When Y4InN5 [I4/m] is calculated with DFT (PBEsol), the bulk modulus is 168 GPa.